Computed values

HfZr5Al2 (space group Pbam) | r2SCAN | ρλ along the worst axis 16.2 ×10⁻¹⁶ Ω m²
NZP-type CsHf2(PO4)3 | r2SCAN | occupation n_5p per Cs atom 6.0 | occupied Cs 5p band centre relative to the VBM -5.43 eV | occupation n_5d per Hf atom 1.7 | occupied Hf 5d band centre relative to the VBM -3.87 eV | occupation n_3p per P atom 1.0 | occupied P 3p band centre relative to the VBM -4.99 eV
Li4Gd3Pb4 (space group Immm) | r2SCAN | mean atomic volume 24 Å3/atom
Sr12Cu6In (space group #204) | r2SCAN | ε″ (interband, 0.5 eV) 79 | ε″ (interband, 0.75 eV) 45 | ε″ (interband, 1 eV) 25 | ε″ (interband, 1.25 eV) 17 | ε″ (interband, 1.5 eV) 13 | ε″ (interband, 2 eV) 12
Mo3O4(PO4)3 (space group #2) | r2SCAN+U | shortest P–O distance 1.50 Å | shortest Mo–O distance 1.66 Å
CaSi(PO4)2 (space group #147) | r2SCAN | electron effective mass m* 0.52 m_0
In15SnO24 (space group R-3) | r2SCAN | occupation n_5p per Sn atom 0.9 | barycentre of the filled part of the Sn 5p band referenced to the Fermi energy -6.62 eV | occupation n_2p per O atom 4.9 | barycentre of the filled part of the O 2p band referenced to the Fermi energy -5.15 eV
BaSr2CaSe4 (space group P2/m) | r2SCAN+rVV10 shifted to the HSE06 gap | n∞ 2.20 | electronic dielectric constant 4.85 | refractive index at 589 nm 2.32 | long-wavelength birefringence 0.003 | birefringence at a wavelength of 589 nm 0.006 | Abbe's number 13
Ba2SrSb2 (space group P-3m1) | r2SCAN+rVV10 | ab-plane hole mass 1.2 m_0 | c-axis hole effective mass 0.17 m_0
FrAgGeO3 (space group #12) | r2SCAN shifted to the HSE06 gap | n∞ 1.76 | electronic dielectric constant 3.10 | refractive index at 589 nm 1.80 | long-wavelength birefringence 0.111 | birefringence at a wavelength of 589 nm 0.135 | Abbe's number 27
AgAlP2S6 (space group #43) | r2SCAN | mean atomic volume 22 Å3/atom
TlSrPuBr6 (space group #163) | r2SCAN+U | occupation n_4p per Br atom 5.5 | occupied Br 4p band centre relative to the VBM -1.95 eV
CaMg2Zn (space group Cmcm) | r2SCAN | electric field gradient Vzz at Ca -0.94 ×10²¹ V/m² | quadrupole asymmetry parameter for calcium 0.92 | magnitude of the Ca quadrupole coupling constant 0.927 MHz | highest nuclear quadrupole resonance frequency of calcium 0.180 MHz | electric field gradient Vzz at Zn 3.94 ×10²¹ V/m² | quadrupole asymmetry parameter for zinc 0.46
BiNi2FeO6 (space group #146) | r2SCAN+U | me* (DOS) 0.23 m_0 | effective conduction band density of states (300 K) 2.8e+18 cm^-3 | separation between the lowest conduction band and the next one of the same spin 3.28 eV | ΔE from CBM to opposite-spin CBM 0.19 eV | effective mass of holes 4.2 m_0 | m*_DOS,h 3.6 m_0
PdPtBi (space group C2/m) | r2SCAN | plasma energy ħω_p 5.29 eV | root mean square (RMS) electron velocity on the Fermi surface 6.53 ×10⁵ m/s | resistivity–mean free path product (ρλ) 12.1 ×10⁻¹⁶ Ω m² | minimum plasma frequency 5.02 eV | maximum plasma energy ħω_p 5.58 eV | electrical resistivity times electron mean free path (ρ·λ) for transport along the best axis 11.2 ×10⁻¹⁶ Ω m²
Ti5MoFe4 (space group #123) | r2SCAN | mean atomic volume 13 Å3/atom